Simulation summary

Compound & Symmetry & Case & Functional & Remark & Result \\
\hline
TaNbC & No. 156 & neutral C vacancy (V_C), 27-atom supercell, elemental reference states & r²SCAN & - & ΔE_f 3.21 eV \\
MgZnHfO4 & No. 74 & P at the O position (P_O) (next to 2 Hf, 1 Mg and 1 Zn), substituted fraction x = 1/16 & r²SCAN & - & net magnetic moment of the simulation cell (spin only) 1 μ_B; maximum atom-resolved spin moment 0.398 μ_B \\
LaVO4 & P21/c & As substituting for O (site 1 of 4), 1 in 16 & LDA & - & net magnetic moment of the simulation cell (spin only) 1 μ_B; maximum atom-resolved spin moment 0.682 μ_B \\
(110) TaNbCrFe surface & No. 99 & 4.3 Å thin film & PBEsol+DMFT & - & highest long-lived on-site d-electron moment in the paramagnetic (PM) phase 1.126 μ_B; largest instantaneous d-electron local moment 2.315 μ_B; ratio of the quasiparticle effective mass to the band mass 1.824 \\
K2Po & Fm-3m & (111) surface, 19.1 Å film & WC & - & calculated min. direct gap 1.666 eV \\
(110) ZrPd4Zn5 surface & No. 123 & 8.7 Å thin film & r2SCAN+SOC & doubtful: it includes the strain energy of another functional's geometry & surface energy 1.39 J/m² \\
ScPtSn & - & (10-10) film, about 8 Å thick, with Pd for the outermost Pt & HSE06 & - & work function φ 4.58 eV \\
SmAsTe & Pnma & (010) surface, 4.0 Å film & PBEsol & - & work function φ 3.74 eV \\
Mg2Sc6CO & No. 225 & - & r²SCAN & - & density of states N(E) averaged over approximately E_F ± 0.4 eV 0.788 states/eV per atom \\
ScNi2B2C & - & slab cut parallel to the (100) plane, ca. 8 Å thick, in the ordered crystal's own setting, outermost Ni sites occupied by Co & PBEsol & - & density of states N(E) averaged over approximately E_F ± 0.2 eV 0.500 states/eV per atom \\
RhPtCu2 & No. 160 & - & r²SCAN & - & volume per atom 13.3 Å3/atom \\
TaNb7N5 & Amm2 & neutral Nb vacancy (site 1 of 4), 26-atom cell, from the pure elements & HSE06 & doubtful: it includes the strain energy of another functional's geometry & ΔE_f 2.82 eV \\
(100) Na2AgPO4 surface & No. 121 & 9.6 Å thin film & SevenNet-0 (machine-learned potential) & - & surface energy 0.60 J/m² \\
Ti3Ni3Ge2Si & No. 189 & - & LDA & - & density of states N(E) averaged over approximately E_F ± 0.4 eV 0.737 states/eV per atom \\
(10-10) Sr2Mg6Sn3 surface & No. 189 & 22.4 Å thin film & r²SCAN & - & surface energy 0.62 J/m² \\
GeSi9C2 & Pmm2 & Pb substituting for Si (site 2 of 9), 1 in 36 & r²SCAN & - & density of states N(E) averaged over approximately E_F ± 0.4 eV 0.055 states/eV per atom \\